Computed values

At the PBEsol level, Si3C (P3m1, trigonal) shows an average DOS within approximately ±0.4 eV of the Fermi level of 0.205 states/eV per atom. At the r2SCAN+rVV10 level, the (100) surface of CoIrGeSi (P21, monoclinic) (slab thickness = 4.6 Å) (remark: doubtful) shows a work function Φ of 4.7 eV.